First-principles data

In4AuAgLa2 (#38) by SG4 → average volume per atom 24.0 Å^3/atom
Ni3Pd3Fe2 (#6), +1.5% biaxial strain in the (001) plane by PBEsol+SOC → average DOS within approximately ±0.2 eV of the Fermi level 1.080 states/eV per atom, largest local magnetic moment (spin contribution) 2.784 μ_B, largest single-atom μ_orb (magnitude) 0.066 μ_B
Sn3Cd3Se2Te4 (Cm), on the lattice of Sn3Ge3Se2Te4 by r2SCAN+rVV10 → mean distance to the closest neighbouring atom 2.930 Å, mean distance between the cadmium site and the 6 closest atoms 2.993 Å
Ga4Ni2ScLu (#38) by AM05 (remark: doubtful: it includes the strain energy of another functional's geometry) → formation energy from the elements -0.69 eV per atom
CoIrNi2Cu2 (C2/m) by DFT (LDA) (remark: doubtful: it includes the strain energy of another functional's geometry) → formation energy from the elements 0.11 eV per atom
AlZn7 (#225) by DFT (LDA) (remark: doubtful: it includes the strain energy of another functional's geometry) → formation energy from the elements 0.04 eV per atom
Al2Bi3ScO9 (#12) by DFT (r2SCAN) (remark: doubtful) → directional harmonic mean hole mass ⟨1/m_h*⟩⁻¹ 1.563 m0
V5Nb (#65) by DFT-PBEsol → average DOS within approximately ±0.2 eV of the Fermi level 1.664 states/eV per atom, G_VRH 35.35 GPa, Hill Young's modulus E_H 99.87 GPa, Poisson's ratio ν_H in the Hill approximation 0.412, v_L (polycrystal) 5.825 km s⁻¹, v_t (polycrystal) 2.248 km s⁻¹
ordered Zn0.25Cd0.75S (#6) by mBJ → photon energy at which the absorption coefficient reaches 10 μm⁻¹ 4.234 eV, reflectivity at 589 nm 14.01 %, refractive index at 589 nm 2.196, imaginary part of the refractive index at 589 nm 0.000, refractive index at 193 nm 2.322, imaginary part of the refractive index at 193 nm 1.243
PdIrHf (#63) by WC → average DOS within approximately ±0.2 eV of the Fermi level 0.562 states/eV per atom
Al4NiCoW2 (#99) by LAK → calculated VBM–CBM gap 0.00 eV
Pb5Si8C (#160) by DFT (r2SCAN) → average DOS within approximately ±0.4 eV of the Fermi level 0.372 states/eV per atom
FeMnGeO4 (#74) by PBE+U → largest local magnetic moment (spin contribution) 4.610 μ_B
AlCuY2 (#123) by DFT-PBEsol → average volume per atom 21.4 Å^3/atom
YFeTl5 (I4/mmm) by hybrid DFT (HSE06) → average volume per atom 25.5 Å^3/atom
Au2NiFe (#99) by PET-OMat-S (machine-learned potential) → average volume per atom 14.7 Å^3/atom
Sn2PbSrK2O7 (#143) by DFT (r2SCAN) → photon energy at which the absorption coefficient reaches 10 μm⁻¹ 3.437 eV, reflectivity at 589 nm 10.14 %, refractive index at 589 nm 1.934, imaginary part of the refractive index at 589 nm 0.000, refractive index at 193 nm 1.620, imaginary part of the refractive index at 193 nm 0.625
Pt3Tl2SeS (R3m) by DFT (r2SCAN) (remark: doubtful: it relaxed to a cell whose proportions differ from the given one's by over 8%) → lowest q = 0 optical phonon frequency ν_opt (minus sign if imaginary) 33.25 cm⁻¹
C18H19Br2FeN6O3S2 (#9) by DFT (LDA) → largest local magnetic moment (spin contribution) 3.907 μ_B
In7NAs6 (#160) by MACE-MPA-0 (machine-learned potential) → average volume per atom 27.6 Å^3/atom
Bi2Ge2S7 (C2/m) by hybrid DFT (HSE06) → calculated lowest direct band-gap energy E_dir 1.397 eV, median of the energy distribution of optical transitions 4.266 eV
Rh2BaB2 (#139) by DFT-PBEsol → formation energy from the elements -0.47 eV per atom
Pd5Pt2Fe2Mn (#99) by DFT-PBEsol → average volume per atom 14.0 Å^3/atom
Co2BiF9 (#150) by PET-OMat-S (machine-learned potential) → average volume per atom 15.0 Å^3/atom